Simulation summary

Within DFT-r2SCAN, oxygen impurity at the CSL Σ3 (111)[11̄0] symmetric tilt boundary in face-centred cubic aluminum (areal solute density 1/0.83 nm⁻²) (remark: this method missed its lab check) is found to have a minimum segregation energy over all sites, relative to an interstitial site in bulk Al (negative if bound) of -0.01 eV.

Within RPBE, C at the coincidence interface of Al(111) with Al2-terminated α-Al2O3(0001) (one solute per 0.83 nm² of interface, lattice-matched at 3:1 surface cells with a 30° twist, mismatch strain of 2.8% and 2.8% taken up by Al₂O₃) (remark: not checked against measurements; an idealized interface, with no sites tried inside the Al2O3; the interface's composition is only metastable; a lower, rearranged form isn't counted) is found to have a minimum segregation energy over all sites, relative to an interstitial site in bulk Al (negative if bound) of -0.59 eV.